Simulation summary

Zr3Ir2Si4 in No. 12 was studied in PBEsol, where its volume equals 16.2 Å³/atom.
Ba2LiO2F in No. 166 was studied in r2SCAN, where its hole mass (harmonic mean over directions) equals 2.294 m_e.
Within GW (G₀W₀@LDA), B1 NaF ((001)-plane biaxial strain: +0.8%) is found to have a calculated smallest direct gap of 11.01 eV. In experiments on unstrained NaF (Fm-3m), the band gap is 11.5 eV.
Ga2Hf2O7 in No. 12 was studied in HSE06, where its mean electron effective mass equals 0.43 m_e.